Computed values

When an ordered monolayer of the thiol C6H6S (R-SH → RS* + H*, R = phenyl, H* on a surface anion) on pristine (10-10) surface of wurtzite ZnO (Γ = 2.39 molecules nm⁻², 2/cell) is calculated with rev-vdW-DF2, the mean number of bonds to the surface is 1.5 per molecule, the mean bond length from the molecule's S to the surface's Zn is 2.30 Å and the bond length from the molecule's C to the surface's Zn is 2.35 Å.
When an O atom (of a hydroxyl; neighbours Zn at 1.98 Å (which has 4 O), Zn at 2.00 Å (4 O), Zn at 2.09 Å (4 O); H at 1.022 Å; 1.02 Å from the defect) at interstitial H (charge +1; as a hydroxyl; nearest metals Zn at 2.3 Å, Zn at 2.3 Å, Zn at 2.7 Å, Zn at 2.7 Å and Ga at 2.8 Å) in amorphous In-Ga-Zn-O (In:Ga:Zn = 2:1:3) (convolved with a 1 eV broadening function, energies calibrated on the observed peak of ZnO) is calculated with r2SCAN with a full core hole (remark: such values missed their lab check; a learned potential made the glass), the onset of the O K-edge absorption (where the cross-section reaches 0.25 Mb) is 533.29 eV, the centroid of the O K-edge absorption (over 528 to 548 eV) is 539.85 eV, the peak energy of the O K-edge absorption (1st of 2 peaks) is 536.3 eV and the peak energy of the O K-edge absorption (2nd of 2 peaks) is 540.8 eV.
When a substitutional Zn impurity at the Al site in alpha-Al2O3 in R-3c, rhombohedral (q = -1) is calculated with PBEsol (partly with r2SCAN force constants) + T-matrix (remark: not checked against measurements; the defect's scattering is probably a little low; a charged defect's resonance can depend on the cell's size), the lowest resonant phonon-scattering frequency (sharp or broad, from the scattering phase shifts) is 4.3 THz.
When Mg at the (21-31) twin boundary in hcp Ru (one solute atom per 0.93 nm²) is calculated with PBEsol (remark: the same calculation in r2SCAN missed its lab check), the segregation energy from a substitutional site in bulk Ru (negative if bound) (most stable site) is -0.87 eV.
We ran r2SCAN on an In atom (bonded to 6 O; 3.72 Å from the defect) at an O vacancy (charge +2; the missing O was bonded to 4 In; nearest metals In at 2.3 Å, In at 2.5 Å, In at 2.5 Å, In at 3.1 Å and In at 3.6 Å) in amorphous In-Ga-Zn-O (In:Ga:Zn = 10:1:1) (remark: such values missed their lab check, which had only other elements; a learned potential made the glass; the sign means little, as η is near 1) and found that its quadrupole coupling C_Q of ¹¹⁵In is 291 MHz and its field-gradient asymmetry η is 0.95.
When MoO2Cl2* dissociation into MoOCl2* and O* on Si-terminated Mo3Si(110) with 5.9 preadsorbed I atoms per nm² (cell cross-section 1.35 nm^2) is calculated with rev-vdW-DF2 (remark: the barrier may be far too high, as the path may not begin at the reactant's lowest pose; the saddle has no imaginary mode on a rigid slab; the layer rearranges into a higher form than its reference, and a lower one may exist), the Mo-O distance in the transition state (breaking bond) is 3.20 Å, the net Bader charge on the adsorbate in the transition state is -2.54 e and the zero-point correction to the forward barrier is -0.01 eV.
We ran rev-vdW-DF2//r2SCAN+rVV10 on the etch step (*Si)2(*SiF)SiF + HF(g) → (*Si)2SiF2 + *SiHF (HF breaking the Si-Si dimer bond; biaxially strained by +2%) on Si(100)-(2×1), with one F on each dimer atom (1.23 nm² cell) (remark: not checked against measurements) and found that its adsorption energy before reaction (negative if bound) is -0.37 eV.
We ran r2SCAN on interstitial Be at the threading edge (a-type) dislocation in GaN in P63mc (Burgers vector 1/3⟨11-20⟩, line along [0001], glide plane (1-100), core structure: 8 ring, one defect per 10.4 Å of line) and found that its distance from Be to its nearest atom (in the bulk, charge +2) is 1.67 Å and its Löwdin charge of Be (in the bulk, charge +2) is 1.62 e.
We ran LAK on r2SCAN geometries on an O atom (bonded to 2 In, 1 Ga and 1 Zn; 3.43 Å from the defect) at an O vacancy (charge +2; the missing O was bonded to 4 In; nearest metals In at 2.3 Å, In at 2.4 Å, In at 2.5 Å, In at 2.6 Å and Ga at 3.5 Å) in amorphous In-Ga-Zn-O (In:Ga:Zn = 3:1:2) (remark: such values missed their lab check; a learned potential made the glass) and found that its quadrupole coupling C_Q of ¹⁷O is 2.31 MHz.
We ran r2SCAN on HSE06 geometries on a Si-on-Hf antisite defect adjacent to a Si-on-Hf antisite defect in hafnon (HfSiO4) (charge +1, spin 1/2, about C1 symmetry, nucleus: Si with 4 O at 1.61 to 1.70 Å, 1.7 Å from the atom with the most spin) (remark: the isotropic part lacks core polarization) and found that its isotropic ²⁹Si hyperfine coupling a is 33.2 MHz and its axial ²⁹Si hyperfine coupling b (A∥ = a + 2b) is -0.89 MHz.
We ran optB86b-vdW on r2SCAN geometries on Ir at an interstitial site in Nb2N in P-31m, trigonal (remark: not checked against measurements; a lower, disordered structure isn't counted) and found that its solution energy (against bulk Ir) is 5.81 eV.
We ran r2SCAN+rVV10 on a free-standing (100) slab of tetragonal (P42/nmc) Hf0.5Zr0.5O2 with 8 cation layers (Miller indices referred to a 3.6 × 3.6 × 5.2 Å cell, alternating Hf and Zr planes, 5 H2O adsorbed per 37 Å² cell on each surface) (remark: not checked against measurements; it may have no barrier to the lower form; only metastable) and found that its mean cation Bader charge in cation layer 1 (counted from the surface, mean of both faces) is 2.67 e, its mean cation Bader charge in cation layer 2 (counted from the surface, mean of both faces) is 2.69 e, its mean cation Bader charge in cation layer 3 (counted from the surface, mean of both faces) is 2.68 e and its mean cation Bader charge in cation layer 4 (counted from the surface, mean of both faces) is 2.68 e.